| compound | space group | theory | remark | energy of formation [eV per atom] |
|---|---|---|---|---|
| Mo2AlC MAX phase | - | r2SCAN+SOC | - | -0.20 |
| Ni5AlAs | P4/mmm | BEEF-vdW | - | -0.36 |
| La2Y2O4TeSe | Amm2 | TM | - | -3.13 |
| InGa4Sb5 | I-4 | DFT-PBEsol | - | -0.11 |
| AgGaTe2O8 | C2/m | DFT-PBEsol | - | -0.86 |
| Cu2Si | Cmcm | N12 | - | -0.14 |
| AlSnO3 | P-31m | MACE-MPA-0 (machine-learned potential) | - | -2.25 |
| HfPtO4 | I41md | DFT-PBEsol | - | -1.98 |
| Cs4TeSeS4 | Cm | r2SCAN+D3(BJ)-ATM | - | -1.07 |
| ordered Al0.5In0.5Se2 | C2/m | r2SCAN+rVV10 | - | -0.61 |
| Sc2CuIn | P4/mmm | r2SCAN+SOC | - | -0.43 |
| BaLaRh2Ge2 | P4mm | r2SCAN+SOC | - | -0.80 |
| LiCu2VSe2S2 | P2 | DFT (LDA) | - | -0.74 |
| Ti3Cu | Immm | DFT-r2SCAN | - | 0.03 |
| BaSe3 | P4/mbm | DFT-r2SCAN | - | -1.14 |
| Al2SiSe | I-42d | AM05 | doubtful: it includes the strain energy of another functional's geometry | -0.21 |
| Ba2ZrTiSe6 | Fm-3m | MACE-MPA-0 (machine-learned potential) | - | -1.49 |
| YCuAu4 | R3m | DFT-r2SCAN | - | -0.49 |
| Cu5Sn | F-43m | MACE-MPA-0 (machine-learned potential) | - | 0.06 |
| NbMoRu | P4/nmm | MS-B86bl | doubtful: it includes the strain energy of another functional's geometry | -0.09 |
| LaTiAs2 | R-3m | rev-vdW-DF2 | - | -1.16 |
| In3PAsSb | P3m1 | DFT-r2SCAN | - | -0.29 |
| Sc3C | P63/mcm | DFT-r2SCAN | - | -0.34 |
| ZrPtS2Te2 | P3m1 | r2SCAN+rVV10 | - | -1.10 |